With r²SCAN + transition-state theory with r²SCAN vibrations, we obtain for the Si-site vacancy at the Pd/Si-terminated surface of the Fe2P-type Pd2Si(0001) slab (non-reconstructed surface, lowest-γ termination) (remark: this method missed its lab check on pure metals' adatoms; the vibrations may not be converged with the k-points; the crystal distorts easily, so it may depend on the cell; may be far off, as the crystal is nearly unstable) a lg D_defect (D in cm²/s, 300 °C) of -10.2, a decimal logarithm of the thickness-weighted surface mass diffusivity δD in cm³/s at 100 °C in the stoichiometric crystal of -32.2, a decimal logarithm of the thickness-weighted surface mass diffusivity δD in cm³/s at 300 °C in the stoichiometric crystal of -24.0 and a decimal logarithm of the thickness-weighted surface mass diffusivity δD in cm³/s at 400 °C in the stoichiometric crystal of -21.6.
Calculations on Al-Y divacancy in Al3Y (space group P63/mmc) with PBEsol + transition-state theory with r²SCAN vibrations (remark: the same calculation in r2SCAN missed its lab check on diffusion in compounds; a lower path may exist) yield a log₁₀ of the defect's own diffusivity parallel to c (cm²/s, not multiplied by defect concentration) at 300 °C of -16.6.
Calculations on the Ca adatom on Ca/Si-terminated CrB-type CaSi(001) (ideal cut) with PBEsol + transition-state theory with r²SCAN vibrations (remark: the same calculation in r2SCAN missed its lab check on pure metals' adatoms; this ideal face wouldn't be stable in equilibrium) yield a log₁₀(D_⊥ / cm² s⁻¹) of the defect at 300 °C, perpendicular to [100] of -9.5, a log10 surface mass diffusivity δD [cm³/s], stoichiometric crystal, across [100], 100 °C of -28.7, a log10 surface mass diffusivity δD [cm³/s], stoichiometric crystal, across [100], 300 °C of -22.2 and a log10 surface mass diffusivity δD [cm³/s], stoichiometric crystal, across [100], 400 °C of -20.4.
Calculations on a surface Al vacancy on Al/Ru-terminated Ru2Al3(110) (Os2Al3 structure) (ideal bulk termination) with r²SCAN + transition-state theory with r²SCAN vibrations (remark: this method missed its lab check on pure metals' adatoms; its lowest form is Ru vacancy plus Ru on Al's site; this ideal face wouldn't be stable in equilibrium; uses lower magnetic states in which it wasn't relaxed) yield a log₁₀(D_⊥ / cm² s⁻¹) of the defect at 300 °C, perpendicular to [-110] of -15.3, a log10 surface mass diffusivity δD [cm³/s], stoichiometric crystal, across [-110], 100 °C of -54.0, a log10 surface mass diffusivity δD [cm³/s], stoichiometric crystal, across [-110], 300 °C of -38.1 and a log10 surface mass diffusivity δD [cm³/s], stoichiometric crystal, across [-110], 400 °C of -33.7.
Calculations on the Nb vacancy on Al-terminated D022 Al3Nb(110) (non-reconstructed surface, lowest-γ termination) with RPBE + transition-state theory with r²SCAN vibrations (remark: the same calculation in r2SCAN missed its lab check on pure metals' adatoms; a lower path may exist; an unusually large prefactor, for which the harmonic approximation is untested) yield a log10 D_defect (cm²/s) at 300 °C, ∥ [-110] of -36.2, a log₁₀ δD (surface mass transport, cm³/s, 100 °C, along [-110], stoichiometric) of -89.9, a log₁₀ δD (surface mass transport, cm³/s, 300 °C, along [-110], stoichiometric) of -60.3 and a log₁₀ δD (surface mass transport, cm³/s, 400 °C, along [-110], stoichiometric) of -52.1.
Calculations on Si–vacancy pair on the Ir sublattice in iridium monosilicide (space group #62) with PBEsol + transition-state theory with r²SCAN vibrations (remark: the same calculation in r2SCAN missed its lab check on diffusion in compounds; the perfect crystal would probably distort at 0 K; a lower path may exist; the crystal distorts easily, so it may depend on the cell) yield a log10 of the defect diffusion coefficient along the a axis in cm²/s at 300 °C of -29.5.
Calculations on the Al vacancy on Al/Mo-terminated A15 Mo3Al(100) (ideal cut, lowest-energy termination) with PBEsol + transition-state theory with r²SCAN vibrations (remark: the same calculation in r2SCAN missed its lab check on pure metals' adatoms; a lower path may exist; this ideal face wouldn't be stable in equilibrium) yield a log10 of the defect diffusion coefficient in cm²/s at 300 °C along the faster of two orthogonal surface directions of -18.8, a log10 of the surface mass-transport diffusion coefficient times surface layer thickness (δD_s, cm³/s) at 100 °C, faster of two perpendicular in-plane axes, stoichiometric crystal of -68.9, a log10 of the surface mass-transport diffusion coefficient times surface layer thickness (δD_s, cm³/s) at 300 °C, faster of two perpendicular in-plane axes, stoichiometric crystal of -47.3 and a log10 of the surface mass-transport diffusion coefficient times surface layer thickness (δD_s, cm³/s) at 400 °C, faster of two perpendicular in-plane axes, stoichiometric crystal of -41.3.
With r²SCAN + transition-state theory with r²SCAN vibrations, we obtain for a vacancy on the aluminum sublattice (V_Al) in HfAl (space group #63) (remark: this method missed its lab check on diffusion in compounds) a log10 of the defect diffusion coefficient along the a axis in cm²/s at 300 °C of -17.1.
With r²SCAN + transition-state theory with r²SCAN vibrations, we obtain for a vacancy on the aluminum sublattice (V_Al) in Al3Lu (space group #221) (remark: this method missed its lab check on diffusion in compounds) a base-10 logarithm of the defect diffusivity in cm²/s at 300 °C of -9.8.
Calculations on the Ta adatom on Al-terminated D022 Al3Ta(101) (ideal cut, lowest-energy termination) with RPBE + transition-state theory with r²SCAN vibrations (remark: the same calculation in r2SCAN missed its lab check on pure metals' adatoms; its lowest form is Ta on Al's site plus Al adatom; a lower path may exist; this ideal face wouldn't be stable in equilibrium) yield a log10 D_defect (cm²/s) at 300 °C, ∥ [010] of -14.6, a log₁₀ δD (surface mass transport, cm³/s, 100 °C, along [010], stoichiometric) of -31.2, a log₁₀ δD (surface mass transport, cm³/s, 300 °C, along [010], stoichiometric) of -24.1 and a log₁₀ δD (surface mass transport, cm³/s, 400 °C, along [010], stoichiometric) of -22.1.
Calculations on Si on Co's site paired with one Co vacancy in CoSi2 (space group Fm-3m) with PBEsol + transition-state theory with r²SCAN vibrations (remark: the same calculation in r2SCAN missed its lab check on diffusion in compounds; the vibrations may not be converged with the k-points) yield a base-10 logarithm of the defect diffusivity in cm²/s at 300 °C of -21.1.
Calculations on the Nb adatom on the C40 NbSi2(10-10) slab terminated by a layer of Si atoms (most stable rearrangement of the surface atoms found with 1×1 periodicity) with RPBE + transition-state theory with r²SCAN vibrations (remark: the same calculation in r2SCAN missed its lab check on pure metals' adatoms; its lowest form is Nb on Si's site plus Si adatom; a lower path may exist) yield a log₁₀(D_⊥ / cm² s⁻¹) of the defect at 300 °C, perpendicular to [010] of -17.1, a log10 surface mass diffusivity δD [cm³/s], stoichiometric crystal, across [010], 100 °C of -51.7, a log10 surface mass diffusivity δD [cm³/s], stoichiometric crystal, across [010], 300 °C of -36.7 and a log10 surface mass diffusivity δD [cm³/s], stoichiometric crystal, across [010], 400 °C of -32.6.
With RPBE + transition-state theory with r²SCAN vibrations, we obtain for a silicon interstitial (Si_i) in ditantalum silicide (space group #140) (remark: the same calculation in r2SCAN missed its lab check on diffusion in compounds) a log₁₀ of the defect's own diffusivity parallel to c (cm²/s, not multiplied by defect concentration) at 300 °C of -10.0.
With RPBE + transition-state theory with r²SCAN vibrations, we obtain for a vacancy on the silicon sublattice (V_Si) in osmium monosilicide (space group #221) (remark: the same calculation in r2SCAN missed its lab check on diffusion in compounds) a base-10 logarithm of the defect diffusivity in cm²/s at 300 °C of -18.0.
With RPBE + transition-state theory with r²SCAN vibrations, we obtain for the silicon vacancy on the silicon-terminated (101) face of NiSi in the MnP structure (most stable rearrangement of the surface atoms found with 1×1 periodicity) (remark: the same calculation in r2SCAN missed its lab check on pure metals' adatoms; a lower path may exist; this form of the face wouldn't be stable in equilibrium) a log₁₀(D_⊥ / cm² s⁻¹) of the defect at 300 °C, perpendicular to [010] of -15.4, a log10 surface mass diffusivity δD [cm³/s], stoichiometric crystal, across [010], 100 °C of -38.6, a log10 surface mass diffusivity δD [cm³/s], stoichiometric crystal, across [010], 300 °C of -28.9 and a log10 surface mass diffusivity δD [cm³/s], stoichiometric crystal, across [010], 400 °C of -26.3.
With r²SCAN + transition-state theory with r²SCAN vibrations, we obtain for Si vacancy in Ti5Si3 (space group P63/mcm) (remark: this method missed its lab check on diffusion in compounds; uses lower magnetic states in which it wasn't relaxed) a log₁₀ of the defect's own diffusivity parallel to c (cm²/s, not multiplied by defect concentration) at 300 °C of -21.6.